A neutral vacant Se site in cesium copper selenide (CsCuSe) (Cmcm) (calculated in a cell of 36 atoms) was studied in hybrid DFT (HSE06), where its calculated widest DOS gap near the Fermi level E_F equals 2.023 eV and its calculated HOMO-LUMO gap equals 2.023 eV.
Within DFT (r2SCAN), a substitutional Al impurity at the Si site in Ni6SiS2 (I4mm) (1/4 substitution) is found to have an energy of substitution of -0.23 eV.
Within hybrid DFT (HSE06), a neutral Mn-on-In antisite in Zr6MnIn2 (P-62m) (27-atom cell) is found to have a N(E) within ~0.4 eV of E_F of 0.909 states/eV per atom.
Within DFT (r2SCAN), a substitutional Cu impurity at the Ge site in HfGeO4 (I4_1/a) (1/4 substitution) is found to have an energy of substitution of 6.28 eV.
a (101)-oriented intermetallic La4Y4Sc surface (I4/mmm) (9.1 Å thick) was studied in vdW-DF, where its WF equals 2.07 eV.
The (110) surface of Y4AgIn (P4/mmm) (10.0 Å film) was studied in DFT (PBEsol), where its N(E) within ~0.2 eV of E_F equals 1.306 states/eV per atom.
A substitutional Li impurity at the Zn site (site 3 of 3) in Zn3MgS3Te (Pm) (dopant: Li, 8.33%) was studied in B3PW91, where its calculated widest DOS gap near the Fermi level E_F equals 1.857 eV and its calculated HOMO-LUMO gap equals 0.000 eV.
Within r2SCAN+D3(BJ), a (11-20)-oriented CdBaOS surface (P6_3mc) (4.2 Å thick) is found to have an EA of 1.88 eV.
The (0001) surface plane of bismuth sulfide (Bi2S3) (R-3c) (6.2 Å thick) was studied in PBEsol+D3(BJ), where its EA equals 3.92 eV.
Within DFT (r2SCAN), TaSc4P3N2 (Imm2) is found to have a calculated electronic band gap of 0.00 eV.
A substitutional Ni impurity at the Rh site in RhTe6I3 (R-3c) (1/4 substitution) was studied in vdW-DF-C09, where its total spin moment per cell equals 1 μB and its largest local spin magnetic moment μ_spin equals 0.471 μB.
A neutral Te-on-Cr antisite defect in tin chromium telluride (SnCr2Te4) (I4_1/amd) (relative to the pure elements, supercell of 28 atoms) was studied in AM05 (remark: doubtful: it includes the strain energy of another functional's geometry), where its energy of formation equals 0.70 eV.